Computed values

Cu1 Ni1 (C2/m, monoclinic) (+2.4% [010] uniaxial strain) was studied in r2SCAN meta-GGA (remark: doubtful), where its DOS near EF (about ±0.2 eV) equals 1.039 states/eV per atom.
AlTiGeN (P-6m2) (-2% biaxial strain in the (0001) plane) was studied in rev-vdW-DF2 (remark: doubtful: the k-mesh, or the interpolation on it, may be too coarse), where its DOS near EF (about ±0.2 eV) equals 0.333 states/eV per atom.
Within revTPSS, Ga2 N1 P1 (P3m1, trigonal) is found to have a DOS near EF (about ±0.2 eV) of 0.082 states/eV per atom.
Within DFT (PBE), CuZnO2 (P4/nmm) is found to have a DOS near EF (about ±0.2 eV) of 0.307 states/eV per atom.
TiMoS4 (Pm) (on the lattice of WMoS4) was studied in PBE+D3(BJ), where its DOS near EF (about ±0.2 eV) equals 0.555 states/eV per atom.
cubic PrO2 (at 4 GPa) was studied in DFT (PBEsol), where its DOS near EF (about ±0.2 eV) equals 2.552 states/eV per atom, its avg. Fermi velocity vF equals 0.474 10⁵ m/s, its spin polarisation in the vicinity of the Fermi level equals 100 % and its largest on-site spin moment equals 1.101 μB. When PrO2 (Fm-3m) at ambient pressure is measured, the ordered moment is 0.6 μB (for Pr, low temperature, approximate value).
Within DFT-LDA, La3 Sc1 (Imm2, orthorhombic) (+2.4% [010] uniaxial strain) (remark: doubtful: the average over energy may be far from the value at the Fermi level itself, and can even change the other way) is found to have a DOS near EF (about ±0.2 eV) of 1.829 states/eV per atom.
Within optB86b-vdW, Ge1 S1 Se1 (P3m1, trigonal) (+2% [11-20] uniaxial strain) is found to have a DOS near EF (about ±0.2 eV) of 0.214 states/eV per atom.
Ge5 Pb3 (Cm, monoclinic) (lattice parameters set to Sn3Ge5 values) was studied in BLYP, where its DOS near EF (about ±0.2 eV) equals 0.505 states/eV per atom.
S3 Sn1 Te1 Ti1 (P3m1, trigonal) (biaxial ε∥ = -0.5%, (0001) plane) was studied in DFT-LDA (remark: doubtful), where its DOS near EF (about ±0.2 eV) equals 0.213 states/eV per atom.
hcp Cu was studied in DFT (PBEsol), where its DOS near EF (about ±0.2 eV) equals 0.322 states/eV per atom.
Pt3 S1 Se4 Te1 (Cm, monoclinic) (at 3 GPa) was studied in rev-vdW-DF2, where its DOS near EF (about ±0.2 eV) equals 0.246 states/eV per atom.
MnVAsP (P3m1) was studied in DFT (PBEsol), where its DOS near EF (about ±0.2 eV) equals 0.710 states/eV per atom, its avg. Fermi velocity vF equals 2.286 10⁵ m/s, its spin polarisation in the vicinity of the Fermi level equals -1.56 % and its largest on-site spin moment equals 1.818 μB.
Within DFT (PBEsol), Bi1 Fe2 La1 O6 (R3, rhombohedral) (biaxial ε∥ = -1.6%, (0001) plane) (remark: doubtful: the cells may be in different spin or electronic states, so their differences needn't come from the stated change) is found to have a DOS near EF (about ±0.2 eV) of 0.407 states/eV per atom, a spin polarisation in the vicinity of the Fermi level of -97.51 %, a largest on-site spin moment of 3.200 μB, an elastic strain energy of 4.227 meV/atom and an average of the two in-plane principal stresses (tension taken as positive) of -3.807 GPa.
Within DFT-LDA, Nb1 Se6 Sn1 Ti1 (Cm, monoclinic) is found to have a DOS near EF (about ±0.2 eV) of 0.348 states/eV per atom.
Within DFT-LDA, O6 Sr2 Ti1 V1 (P4/mmm, tetragonal) is found to have a DOS near EF (about ±0.2 eV) of 0.264 states/eV per atom, a spin polarisation in the vicinity of the Fermi level of 30.41 % and a largest on-site spin moment of 0.444 μB.